Calculated properties

| crystal | system | functional | remark | work function [eV] |
|---|---|---|---|---|
| Ni2SnTe2 | ultrathin sheet, bilayer, 180° twist, Te on top of Te | r²SCAN+D3(BJ) | - | 5.0 |
| ordered GeSe0.5Te0.5 | ultrathin sheet, 180°-twisted bilayer with Se directly above non-interfacial Ge | rev-vdW-DF2 | doubtful | 3.7 |
| GeSb2Se4 | ultrathin sheet, parallel-stacked bilayer, Se on top of Ge | MS2 | doubtful: the k-mesh, or the interpolation on it, may be too coarse | 5.6 |
| GaInSSe2 | ultrathin sheet, parallel-stacked bilayer, Se on top of Se | r²SCAN+D3(BJ) | doubtful: the k-mesh, or the interpolation on it, may be too coarse | 4.0 |
| Ni3GaTe2 | sheet, two layers, turned 180°, Te over Ni | r²SCAN+D3(BJ) | - | 4.4 |
| GeNi3Te2 | ultrathin sheet, parallel-stacked bilayer, Te on top of Ge | OFR2 | - | 4.3 |
| NiTe | sheet, two layers, turned 180°, Te over a deeper Te | DFT-LDA | doubtful | 4.8 |
| FeCl2 | sheet | r2SCAN meta-GGA | - | 5.4 |
| In2O | sheet, two layers, turned 180°, In over a deeper In | r²SCAN+D3(BJ) | - | 4.3 |